Computed values

PBEsol ΔSCF on r²SCAN+rVV10 geometries gives a Nb atom (in Cl4Nb; bonded to 4 Cl, and to 2 O of the surface) of reacted NbCl5 (split into Cl4Nb (on Hf and O) and Cl (on Hf)) on clean (-111)-oriented monoclinic HfO2 surface (at a coverage of 0.76/nm²) (remark: not checked against measurements; other products may be lower; less sure, as electrons probably drifted into a level that the hole pulls down; less sure for a transition metal in a compound) a ΔEB(Nb 3d5/2) relative to Nb bound to 5 Cl in NbCl5(g) of -1.96 eV.